* Y2Ni2Sn [Immm]: DFT (PBEsol) average volume per atom 19.3 Å^3/atom
* Ti2RuNiGe2 [Pmn21]: DFT (PBEsol) average volume per atom 14.3 Å^3/atom
* intermetallic Mg₃In [No. 194]: AM05 average volume per atom 22.1 Å^3/atom
* Zr2TiMoSe8 [C2/m]: rVV10 average volume per atom 23.6 Å^3/atom
* Sc₄SbP₂S [No. 65]: DFT (PBEsol) average volume per atom 19.3 Å^3/atom
* intermetallic RhNi₄Al₅ [No. 123]: DFT (PBEsol) average volume per atom 12.0 Å^3/atom
* MgBeSi₂As₃P [No. 1]: HSE03 average volume per atom 20.5 Å^3/atom
* Ca₁₂Sn₃SiO₄ [No. 123]: MACE-MPA-0 (machine-learned potential) average volume per atom 22.8 Å^3/atom
* PdPtSi (palladium platinum silicide) [No. 129]: DFT (PBEsol) average volume per atom 14.8 Å^3/atom
* intermetallic TiFe₂Zn₂₀ [No. 227]: r2SCAN-L average volume per atom 14.2 Å^3/atom
* intermetallic AgInBi [No. 71]: DFT (r2SCAN) average volume per atom 25.0 Å^3/atom
* Sc4AsTeSe3 [Cm]: DFT (PBEsol) average volume per atom 22.5 Å^3/atom
* LaY4Au5 [P4/mmm]: DFT (r2SCAN) average volume per atom 23.7 Å^3/atom
* intermetallic Pt₄Au₄MgAg₇ [No. 160]: DFT (PBEsol) average volume per atom 16.1 Å^3/atom
* intermetallic PtPdZn₄ [No. 12]: PET-OMat-S (machine-learned potential) average volume per atom 14.6 Å^3/atom
* Cs₃RbTe₂Cl₈Br₄ [No. 115]: r2SCAN+SOC average volume per atom 34.0 Å^3/atom